Simulation summary

Cs2PdF6 (P-3m1), at 20 GPa
functional: DFT (r2SCAN)
lattice parameter along the a axis: 5.696 Å
c: 4.357 Å
calculated density: 6.595 g/cc
mean NN distance: 2.074 Å
shortest F–X distance (X in the first shell): 1.891 Å
longest F–X distance (X = first-shell neighbor): 1.891 Å

tetragonal Al2CO (I-42d, #122)
functional: SevenNet-0 (machine-learned potential)
formation energy: -1.3 eV/atom

τ-MnAl (P4/mmm, #123)
functional: MACE-MPA-0 (machine-learned potential)
remark: without LO-TO splitting
ω_max(Γ): 296 1/cm

In3Al2P4As (R3m)
functional: optB88-vdW
m_h* (harmonic average over directions): 0.214 m0